When the V_Cs (q = 0) defect in Cs2 Sb2 Ti1 in Ibam (pure-element reservoirs, 30-atom supercell) is calculated with HSE06 (remark: doubtful: it includes the strain energy of another functional's geometry), the ΔEf is 1.8 eV.
We ran mBEEF on the V_Hf (q = 0) defect in C4 Hf2 Nb1 Ta1 in I4/mmm (pure-element reservoirs, 32-atom supercell) (remark: doubtful: it includes the strain energy of another functional's geometry) and found that its ΔEf is 6.9 eV.
When the V_Ru (q = 0) defect in Al3 Mo1 Ru4 in P4/mmm (pure-element reservoirs, 32-atom supercell) is calculated with LAK (remark: doubtful: it includes the strain energy of another functional's geometry), the ΔEf is 2.4 eV.
We ran r2SCAN-L on the V_Si (q = 0) defect (6-fold site) in Hf2 Ni4 Si4 Zr1 in C2/m (pure-element reservoirs, 33-atom supercell) (remark: doubtful: it includes the strain energy of another functional's geometry) and found that its ΔEf is 3.2 eV.
When the As_Ir (q = 0) defect in As1 Ir1 Zr1 in P31m (pure-element reservoirs, 27-atom supercell) is calculated with r2SCAN+rVV10 (remark: doubtful: it includes the strain energy of another functional's geometry), the ΔEf is 1.8 eV.
When a neutral Sn-on-Si antisite (site 4 of 4) in SnSiGe2 in P1 (32-atom cell, from the pure elements) is calculated with PBEsol, the ΔEf is 0.1 eV.
We ran r2SCAN on the Hf_Si (q = 0) defect in Hf1 Ni9 Si2 in P4/mmm (pure-element reservoirs, 48-atom supercell) and found that its ΔEf is 0.2 eV.
When a neutral Zn-on-Sc antisite in ScZnRhO4 in Imma (28-atom cell, from the pure elements) is calculated with SOGGA (remark: doubtful: it includes the strain energy of another functional's geometry), the ΔEf is 5.7 eV.
When the V_Rh (q = 0) defect in Fe1 Pt1 Rh2 in P4/mmm (pure-element reservoirs, 32-atom supercell) is calculated with PBEsol, the ΔEf is 2.0 eV.
When a neutral Pd interstitial in HfPdSi in Pnma (24-atom cell, from the pure elements) is calculated with optB88-vdW (remark: doubtful: it includes the strain energy of another functional's geometry), the ΔEf is 4.6 eV.
We ran HSE06 on a neutral Ge interstitial in Sr3GeO in Imma (30-atom cell, from the pure elements) (remark: doubtful: it includes the strain energy of another functional's geometry) and found that its ΔEf is 1.8 eV.
We ran MACE-MPA-0 (machine-learned potential) on the Bi_Sc (q = 0) defect (next to 1 As, 2 Bi and 3 Sb) in As1 Bi1 Sb2 Sc4 in P2/m (pure-element reservoirs, 32-atom supercell) and found that its ΔEf is 3.1 eV.
When a neutral N vacancy (site 3 of 6) in Y2Sc3AlN6 in Pm (24-atom cell, from the pure elements) is calculated with HSE06 (remark: doubtful: it includes the strain energy of another functional's geometry), the ΔEf is 3.7 eV.
We ran optB86b-vdW on the V_Ta (q = 0) defect in Ru6 Ta1 W1 in P4/mmm (pure-element reservoirs, 32-atom supercell) (remark: doubtful: it includes the strain energy of another functional's geometry) and found that its ΔEf is 4.8 eV.
We ran HSE06 on the V_Mo (q = 0) defect in Mo3 Ni2 O8 in P6₃mc (pure-element reservoirs, 26-atom supercell) and found that its ΔEf is 4.9 eV.
We ran PET-MAD-S 1.6 (machine-learned potential) on a neutral Ti vacancy in TiTa2Nb3C3 in R3 (36-atom cell, from the pure elements) and found that its ΔEf is 4.9 eV.
We ran BEEF-vdW on the Zr_Cu (q = 0) defect in Al1 Cu1 Ni1 Zr1 in P3̄m1 (pure-element reservoirs, 32-atom supercell) (remark: doubtful: it includes the strain energy of another functional's geometry) and found that its ΔEf is 2.8 eV.
When a neutral Te-on-Hg antisite (site 2 of 4) in Cd3Hg4ZnTe8 in Pm (32-atom cell, from the pure elements) is calculated with PBEsol, the ΔEf is 1.6 eV.
When a neutral Te-on-S antisite (next to 4 Cd) in Cd3ZnS3Te in P3m1 (32-atom cell, from the pure elements) is calculated with optB88-vdW (remark: doubtful: it includes the strain energy of another functional's geometry), the ΔEf is 1.2 eV.
We ran r2SCAN on the Nᵢ (q = 0) defect in Ca1 Cu1 Ni1 Si2 in I4̄m2 (pure-element reservoirs, 25-atom supercell) and found that its ΔEf is -0.9 eV.
When the V_Zn (q = 0) defect (site 3 of 8) in ordered ZnS₀.₁₂₅Se₀.₈₇₅ in P3m1 (pure-element reservoirs, 48-atom supercell) is calculated with SOGGA11 (remark: doubtful: it includes the strain energy of another functional's geometry), the ΔEf is 3.4 eV.
We ran r2SCAN on the Hᵢ (q = 0) defect in Cd1 Cs1 N3 O6 in R3 (pure-element reservoirs, 33-atom supercell) and found that its ΔEf is 0.7 eV.
We ran HSE06 on the S_Cu (q = 0) defect in Cu2 Ge1 S4 Sr1 in P3₂21 (pure-element reservoirs, 24-atom supercell) (remark: doubtful: it includes the strain energy of another functional's geometry) and found that its ΔEf is 2.4 eV.
We ran LDA on the W_Se (q = 0) defect (site 6 of 6) in a sheet of Pd1 Se6 W1 Zr1 (pure-element reservoirs, 27-atom supercell) (remark: doubtful: it includes the strain energy of another functional's geometry) and found that its ΔEf is 4.4 eV.